Computed values

Q: What does scalar-relativistic r²SCAN give for a free pair of neutral hafnium atoms (lowest-energy electronic solution found, vs. two non-interacting atoms) (remark: not checked against measurements)?
A: The interaction energy (0.9 Å apart) is 429.5 eV and the interaction energy (1 Å apart) is 254.0 eV.

Q: What does RPBE//r²SCAN+rVV10 give for the reaction AlH* + 2 F* → AlHF2(g) at the added Al atom (originally bonded to 5 F) on α-AlF3(01-12) with one added AlF3 unit (1.92 nm² cell) (remark: not checked against measurements)?
A: The desorption energy of the etch product is 1.76 eV.

Q: What does HSE06-D3(BJ)//r²SCAN+rVV10 give for the reaction La* + TMEDA(g) → La(TMEDA)* (TMEDA = tetramethylethylenediamine) at a top La atom (originally bonded to 9 F) on LaF3(0001) (1.33 nm² cell) (remark: not checked against measurements)?
A: The reaction energy of the ligand's uptake is -1.42 eV.

Q: What does transition-state theory on r²SCAN+rVV10 give for the reaction [C4H7O2]* + MoO2Cl2 → Cl* + [C4H7O2]MoO2Cl at a full inhibitor layer of butanoic acid (bound by nPrCOOH + NH2* → C4H7O2* + NH3; 4.3 per nm²), less one molecule per cell, on amorphous Si₃N₄ with surface densities of 4.3 NH₂ and 4.3 NH per nm² (lateral cell area 1.16 nm², under 10 Pa of gas) (remark: not checked against measurements; an unconfirmed saddle; its edge-sharing tetrahedra may be unusually reactive; one patch of a glass that a learned potential made; the slab has a lower form; with estimated vibrations)?
A: The log10 of the prefactor of the reaction from the adsorbed state in s⁻¹ (400 °C) is 13.2 and the log10 of the rate constant of the reaction from the adsorbed state in s⁻¹ (400 °C) is -0.2.

Q: What does r²SCAN on r²SCAN+rVV10 geometries give for a surface O atom (bonded to 2 Hf, and to Mo of the adsorbate; 1.7 Å below the adsorbate-free surface's top heavy atom) beside intact adsorbed MoOCl4 on amorphous HfO2 with 6.7 OH per nm² (coverage 0.84 per nm²) (remark: one small patch, and a learned potential made the glass; at best metastable, as a reacted form is lower; a bond of the surface opens)?
A: The Bader charge of O (ground state) is -1.09 e and the Bader charge of O (with the core hole, counting its charge) is -0.74 e.

Task: estimate the DD-PBE0 on HSE06 geometries result for O-site C next to O-site C in β-gallium oxide (charge state -1, S = 1/2, on two O sites coordinated by 3 and 3 Ga at average distances of 1.87 and 1.87 Å respectively, approximately C_2h symmetry).
Answer: net spin on all the C atoms 0.57 electrons, net spin on all the Ga atoms 0.28 electrons and net spin on all the O atoms 0.15 electrons

Q: What does r²SCAN+rVV10 give for one CH₄ molecule on free-standing nanoporous graphene (one C6 ring removed, 6 edge atoms each passivated by one H) (at the equilibrium physisorption geometry)?
A: The largest displacement of an atom of the sheet is 0.08 Å and the net spin moment is 0.00 μB.

Task: estimate the rev-vdW-DF2 result for the (CH₃)₃CN* + O* → CH₃C(CH₂)(CH₃)N* + OH* step on the (110) surface of Mo (remark: not checked against measurements).
Answer: reaction energy (each species adsorbed separately) 0.86 eV

Q: What does ωB97M-V//ωB97X-D3(BJ) give for gaseous MoF5⁻ (triplet, anion of: molybdenum pentafluoride) (remark: the singlet is spin-contaminated, so the true gap is probably about twice this)?
A: The electronic energy of the singlet relative to the triplet is 0.38 eV.

Task: estimate the a mean-field microkinetic model on optB88-vdW//rev-vdW-DF2 (worse than guessing on published processes) result for thermal atomic layer deposition of RhSi on Si-terminated MnP-type RhSi(011) (b < a < c) using Rh(acac)3 followed by Si₃H₈ (doses: 10 Pa for 2 s then 100 Pa for 10 s, with 5 s purges, acac: acetylacetonate) (remark: this model missed its lab check; growth from the precursor alone may be false; the model has no sink for the precursor's carbon, so any that stays limits growth; no growth of RhSi, with solid C favoured; that may be false, as this functional puts deposition too far uphill).
Answer: net Rh growth per cycle (100 °C) 0.00 atoms/nm², net Si growth per cycle (100 °C) 0.00 atoms/nm², net Rh growth per cycle (200 °C) 0.00 atoms/nm² and net Si growth per cycle (200 °C) 0.00 atoms/nm²

Task: estimate the r2SCAN result for polar orthorhombic (Pca21) ZrO2 with Al on 6.25% of the cation sites and compensating vacancies on 1.56% of the O sites ((001) film at -2% biaxial strain, one quasi-random Zr30Al2O63 cell, single domain, axis 1 the long one and 3 along the polarization as counted from fluorite) (remark: not checked against measurements).
Answer: elastic constant C44 64 GPa, elastic constant C55 57 GPa and elastic constant C66 107 GPa

Task: estimate the LAK ΔSCF on r²SCAN geometries result for an O atom (neighbours Zn at 1.99 Å (which has 4 O), In at 2.13 Å (6 O), In at 2.21 Å (5 O), In at 2.31 Å (6 O)) in amorphous indium gallium zinc oxide with an atomic ratio of In:Ga:Zn = 5:1:3 (pristine, quenched model 2) (remark: not checked against measurements; a learned potential made the glass).
Answer: core-level O 1s binding-energy shift (relative to its element's mean in the defect-free film) -0.28 eV

Task: estimate the HSE06-D3(BJ)//r²SCAN+rVV10 result for the reaction ZnCl2* + PMe3(g) → ZnCl2(PMe3)* at a top Zn atom (originally bonded to 3 O) on clean w-ZnO(101̄0) (A = 1.34 nm² per surface cell) (remark: not checked against measurements; a state may be metastable).
Answer: reaction energy of the ligand's uptake -1.51 eV

Q: What does HSE06-D3(BJ)//r²SCAN+rVV10 give for the reaction Co* + 2 Cl* + Hacac(g) → Co vacancy + CoCl(acac)(g) + HCl(g) at a top Co atom (originally bonded to 5 Cl) on (101̄4) CoCl₂ surface (A = 1.49 nm² per surface cell) (remark: r2SCAN+rVV10 missed its lab check on which materials etch)?
A: The overall reaction energy per atom removed is 2.72 eV.

Task: estimate the r²SCAN+rVV10 result for mixed H/Br-terminated Si(111), made from the one-H-per-top-Si-atom surface by replacing 7.8 H per nm² with Br (A = 1.15 nm² per surface cell).
Answer: mean Bader charge (added Br bonded to 1 Si) -0.67 e and mean Br-Si bond length (added Br bonded to 1 Si) 2.226 Å

Task: estimate the HSE06 on r²SCAN geometries result for an O atom (bonded to 1 Ga and 3 Zn; to 4 Zn without the defect; 2.68 Å from the defect) at an O vacancy holding one H (charge -1; as H on metal; the missing O was bonded to 1 Ga and 3 Zn; nearest metals Ga at 1.5 Å, Zn at 1.7 Å, Zn at 1.8 Å, Zn at 2.0 Å and Ga at 3.3 Å) in amorphous Ga-Zn oxide (Ga:Zn = 1:1) (remark: such values missed their lab check; a learned potential made the glass; metals trap two of the electrons, and in HSE06 such forms are almost never as stable as charge +1).
Answer: quadrupole coupling C_Q of ¹⁷O 1.75 MHz

Q: What does HSE06 (relaxed in HSE06) give for interstitial H in amorphous In-Ga-Zn oxide (In:Ga:Zn = 1:1:2) (162-atom sample no. 3) (remark: a learned potential made the glass; not checked against measurements; the RPA puts such levels lower in energy)?
A: The transition level below conduction band (+1/-1, between each charge's most stable site, counting only the hydride at -1) is -0.91 eV and the transition level below conduction band (+1/-1, between each charge's most stable site) is -0.70 eV.

Q: What does scalar-relativistic LDA give for an isolated neutral Ni–Pd atom pair (lowest electronic state found, head-on collision, vs. center-of-mass energy) (remark: not checked against measurements)?
A: The distance of closest approach (at 1000 eV) is 0.606 Å and the distance of closest approach (at 3000 eV) is 0.4348 Å.

Q: What does r2SCAN give for gallium (Ga) (space group Cmcm, orthorhombic) (remark: not checked against measurements; the lattice has imaginary phonons at 295 K in one or more functionals)?
A: The share of the Fermi surface area (open sheets) is 97 % and the share of the Fermi surface area (closed electron pockets) is 2 %.

Task: estimate the r²SCAN+rVV10//rev-vdW-DF2 result for the reaction HCOOH* → HCO* + OH* on Ru(0001) precovered with 1.9 (Cp) per nm² (1.59 nm² cell) (remark: the same calculation in rev-vdW-DF2 missed its lab check on clean surfaces' barriers; a reactant or product has no intact minimum; the clean surface's cell may differ in width; the top lies below the separated reactants or products).
Answer: energy of the transition state less that on the clean surface, both relative to the gas -0.18 eV

Q: What does transition-state theory on ωB97M-V//PBE0-D3(BJ) give for the gas-phase reaction Ta(iBu)F4 → TaHF4 + Me2C=CH2 (remark: not checked against measurements; the saddle lies below the separated products)?
A: The log10 of the high-pressure rate constant in s⁻¹ (200 °C) is -0.2, the log10 of the high-pressure rate constant in s⁻¹ (300 °C) is 2.1 and the log10 of the high-pressure rate constant in s⁻¹ (400 °C) is 3.7.

Q: What does PBEsol give for anatase-phase TiO₂ with 2 Pb substituted for Ti and 2 O atoms removed in a cell of 8 formula units (lowest-energy arrangement identified, zero stress, space group P1̄) (remark: not checked against measurements; the anatase cell is probably only metastable)?
A: The mean bond length of Ti is 1.876 Å, the shortest bond of Ti is 1.758 Å, the effective coordination number of Ti is 4.6, the largest displacement of Ti from its ideal site is 0.47 Å, the mean bond length of Pb is 2.444 Å and the shortest bond of Pb is 2.298 Å.

Q: What does LAK ΔSCF on r²SCAN geometries give for an O atom (neighbours In at 2.04 Å (which has 6 O), In at 2.08 Å (6 O), In at 2.19 Å (6 O)) in amorphous indium gallium zinc oxide with an atomic ratio of In:Ga:Zn = 3:1:2 (pristine, quenched model 7) (remark: not checked against measurements; a learned potential made the glass)?
A: The core-level O 1s binding-energy shift (relative to its element's mean in the defect-free film) is -0.38 eV.

Q: What does ωB97M(2)//PBE0-D3(BJ) give for the gas-phase reaction [BH2(OH)]2 → 2 BH2(OH) (remark: not checked against measurements)?
A: The dissociation enthalpy at 298 K is 28.1 kJ/mol.

Task: estimate the PBEsol (partly with r²SCAN force constants) + T-matrix result for C-site W in 3C-silicon carbide (defect charge +2, W relaxes away from the ideal site) (remark: not checked against measurements; the defect's scattering is probably a little low; a weak resonance can come from the cell's size; from a small supercell, whose images affect the defect strongly).
Answer: resonant phonon-scattering frequency 3.4 THz

Q: What does PBEsol give for C at the coincidence interface of Mo(110) with Ti(0001) (one solute atom per 1.05 nm², matched at 15:14 surface cells, rotated by 0.4°, Ti strained by 1.4% and -0.6%) (remark: the same calculation in r2SCAN missed its lab check; an idealized interface, with no sites tried inside the Ti; the partner has distorted)?
A: The Rice-Wang change in the work of separation per solute atom (negative if embrittling) (solute on the Mo fracture surface) is 1.20 eV.

Q: What does CCSD(T)//ωB97X-D3(BJ) give for the gas-phase ion-pair formation e⁻ + HfMeCl3 → HfMeCl2⁺ + Cl⁻ + e⁻ (remark: not checked against measurements)?
A: The thermochemical threshold energy at 0 K is 9.17 eV.

Task: estimate the RPBE + defect scattering theory result for cobalt monosilicide (CoSi) (space group P2₁3, cubic) (remark: not checked against measurements; only the initial slope, as a whole at.% may add far less; the functionals differ widely).
Answer: residual resistivity per at.% of excess Co (dilute limit, with Co on Si's site as the compensating defect) 165 μΩ cm

Q: What does r2SCAN give for the (311) TB in NiSi (MnP structure)?
A: The shortest Ni-Ni distance is 2.40 Å, the shortest Ni-Si distance is 2.17 Å and the shortest Si-Si distance is 2.42 Å.

Q: What does r²SCAN-D4/SMD//B3LYP-D4 give for the aqueous cleavage of the Si-Cl bond of SiH(SiH3)2-Cl (a cluster model of silicon after a halogen's etch) by HF2⁻ (3 further explicit waters, etchant at 1 mol/L, associative path) (remark: this method missed its lab check; rough, as its top isn't a saddle)?
A: The Gibbs energy barrier at 25 °C (largest rise from the reactants or any minimum reached first) is 35.8 kJ/mol and the log10 of the Eyring rate per bond in s⁻¹ (25 °C, 1 mol/L of etchant) is 6.5.

Q: What does scalar-relativistic MP2 give for an isolated pair of neutral Sc and Sb atoms (lowest electronic state found, classical scattering by the repulsive part of the potential, by centre-of-mass energy) (remark: not checked against measurements)?
A: The momentum-transfer cross section (at 100 eV) is 4.76 Å², the momentum-transfer cross section (at 300 eV) is 2.84 Å², the momentum-transfer cross section (at 1000 eV) is 1.45 Å² and the momentum-transfer cross section (at 3000 eV) is 0.730 Å².

Q: What does rev-vdW-DF2//r²SCAN+rVV10 give for (cyclopentadienyl)tris(dimethylamido)hafnium adsorbed on a full inhibitor layer of 1,2,4-triazole (bound by triazole + OH* → C2H2N3* + H2O; 3.4 per nm²) on amorphous SiO₂ with 4.1 OH/nm² (slab cell with a surface area of 1.45 nm²) (remark: not checked against measurements; one patch of a glass that a learned potential made; the slab has a lower form)?
A: The molecular adsorption energy (negative if bound) is -0.78 eV.